## w-indium nitride, As-for-N substitution (As_N)
DD-RSH-CAM results
remark: an unsure finite-size correction; not converged with the cell's size; this method missed its lab check
transition level above valence band (+1/0): 0.38 eV
transition level below conduction band (+1/0): 0.30 eV